formula	space group	theory	remark	net moment [μB per atom]
In2Pb	P-3m1, trigonal	GGA-PBEsol	-	0.0
BaAgCrTeO6	F-43m, cubic	r²SCAN	-	0.0
tetragonal silicon disulfide	-	HSE06+D3	-	0.0
SrLa2Mn3Sn3	P4/nmm, tetragonal	r²SCAN	-	0.0
Pd5Au7	Imm2, orthorhombic	r²SCAN	-	0.0
Ta2MoZnGa	Cmmm, orthorhombic	r²SCAN+rVV10	-	0.0
TlCu3O2	I4/mmm	r²SCAN+U	-	0.0
ScCuGe	F-43m, cubic	r²SCAN	-	0.0
Pb3O2Br2	Pnma, orthorhombic	r²SCAN+rVV10	-	0.0
Cs2CdSnTe4	Fddd, orthorhombic	r²SCAN+rVV10	-	0.0
Zn2(BF4)As	I-42d, tetragonal	r²SCAN+rVV10	-	0.0
Mo2C8O2NCl2F2	Amm2, orthorhombic	r²SCAN+rVV10	-	0.0
Fe3Te	P4/nmm, tetragonal	GGA-PBEsol	the magnetic order is undecided	0.0
Ag3SeS2	I-4m2, tetragonal	r²SCAN	-	0.0
SnC2NH8I3	P1, triclinic	optB86b-vdW	-	0.0
La2GeS	R-3m, rhombohedral	r²SCAN	-	0.0
Y4Sc7ZrO16	Pm, monoclinic	r²SCAN	the magnetic order is undecided	0.0
SrV2O4	P21/c	r²SCAN+U	-	0.0
titanium dioxide-II	-	r²SCAN+rVV10	-	0.0
FeCo6Ni	Fm-3m, cubic	r²SCAN	-	1.8
Tl3InSe4	I-42m	r²SCAN+rVV10	-	0.0
ZnIn4ON4	R3m, rhombohedral	r²SCAN+rVV10	-	0.0
Mg2ZnGa	I4/mcm, tetragonal	r²SCAN	-	0.0
Li2HfWN4	Pc, monoclinic	r²SCAN	-	0.0